Task: estimate the HSE06 on r2SCAN geometries result for an O atom (bonded to 2 In and 2 Zn at 1.97 to 2.26 Å) in low-density a-InGaZnO4 (ρ = 5.24 g/cm³) (quenched, defect-free, sample ID 7) (remark: such values missed their lab check; a learned potential made the glass).
Answer: nuclear quadrupole coupling constant C_Q of ¹⁷O -1.83 MHz